Compound & Space group & System & Functional & Result \\
\hline
Pb$_{4}$SnSe$_{5}$ & I4/mmm, No. 139 & - & DFT-PBEsol & mean atomic volume 28.5 Å³/atom \\
Co$_{6}$Pd & P-3m1, No. 164 & (0001) biaxial strain, ε$_{∥}$ = +1.5%, ε$_{⊥}$ = 0 & DFT-PBEsol & DOS near E$_{F}$ (about ±0.4 eV) 0.980 states/eV per atom; electron spin polarization in an energy window around E$_{F}$ -57.73 %; maximum site-projected spin moment 1.743 μB; E(ε) − E(0) 8.104 meV/atom; avg. in-plane stress (+ = tension) 7.538 GPa \\